Simulation summary

formula  functional  remark  valence offset (film less substrate) [eV]  conduction offset (film less substrate) [eV]  measured
Fm-3m CaO (100)/Fd-3m Si (100)  r²SCAN+rVV10 with HSE06 band edges  -  -3.29  0.905  -
P-43m Cu3NbSe4 (110)/P21/c La2Si2O7 (011)  r²SCAN+rVV10 with HSE06 band edges  -  1.30  -3.50  -
P4/mmm K2PtCl4(201) on Pnma Cs2S(101)  r²SCAN+rVV10 with HSE06 band edges  -  -2.09  -2.23  -
I4122 CdAs2 (110)/C2/c Ta2O5 (100)  r²SCAN+rVV10 with HSE06 band edges  -  4.44  0.664  -
R-3 CaPdF6(01-12) on P-4m2 AlInP2(100) [zincblende (110)]  r²SCAN+rVV10 with HSE06 band edges  -  -3.66  -1.41  -
Pm-3m BaZrO3(100) on P4/nmm ThOSe(001)  r²SCAN+rVV10 with HSE06 band edges  -  0.302  3.67  -
P-3m1 AgScSe2 (10-12)/Cc Cu2SiS3 (010)  r²SCAN+rVV10 with HSE06 band edges  -  0.345  -0.810  -
Fddd SrN6(113) on F-43m GaSb(110)  r²SCAN+rVV10 with HSE06 band edges  -  -2.66  1.64  -
F-43m CdTe (100)/P41212 TeO2 (101)  r²SCAN+rVV10 with HSE06 band edges  -  2.11  -0.727  -
Pnma Sb2Se3 (100)/F-43m CdS (110)  r²SCAN+rVV10 with HSE06 band edges  -  0.595  -0.174  the interface of CdS with Sb2Se3: conduction band offset 0.01 eV (Sb2Se3's edge is the higher, film, from valence band offset and separately derived band gaps, HAXPES Kraut method)
P4mm BaTiO3 (110)/Fm-3m ZrO2 (110)  r²SCAN+rVV10 with HSE06 band edges  -  -0.179  -1.89  -
Immm CsS (101)/I-43d Sc4C3 (110)  r²SCAN+rVV10 with HSE06 band edges  -  -2.34  -0.608  -
R-3m Bi2Te2Se (0001)/P4/nmm NaMgAs (001)  r²SCAN+rVV10 with HSE06 band edges  -  -1.03  -2.49  -
I4/mmm Ba2ZnN2 (110)/P63/mmc WSe2 (0001)  r²SCAN+rVV10 with HSE06 band edges  -  0.693  0.461  -
Cmc21 Bi2GeO5 (100)/Pm-3m TlCl (100)  r²SCAN+rVV10 with HSE06 band edges  -  -2.49  -1.23  -
R-3m KLaO2 (10-11)/Pnnm CaCl2 (100)  r²SCAN+rVV10 with HSE06 band edges  -  1.22  -0.700  -
C2/c NdNbO4(110) on P63mc ZnO(10-10)  r²SCAN+rVV10 with HSE06 band edges  4f levels left out  -0.745  1.92  -
Fd-3m Ge (100)/C2/m BiSe2 (100)  r²SCAN+rVV10 with HSE06 band edges  -  0.384  0.111  -
R-3m RbErS2(0001) on Cmcm Ta3N5(001)  r²SCAN+rVV10 with HSE06 band edges  4f levels left out  1.89  2.82  -
F-43m NbRuSb (100)/P4mm BaTiO3 (100)  r²SCAN+rVV10 with HSE06 band edges  -  2.71  0.423  -
R-3m Ba3V2O8 (01-12)/Pmc21 AlInN2 (100) [wurtzite (11-20)]  r²SCAN+rVV10 with HSE06 band edges  -  -2.28  0.551  -
Immm LiC(011) on Fm-3m MnSe(100)  r²SCAN+rVV10 with HSE06 band edges  -  -2.99  -0.545  -
Cmc21 Rb2Se3(010) on Fd-3m Si(100), fit 2  r²SCAN+rVV10 with HSE06 band edges  -  -1.12  -0.697  -
P4/nmm BaHfN2 (001)/R-3m NaYS2 (10-14)  r²SCAN+rVV10 with HSE06 band edges  -  0.540  -0.500  -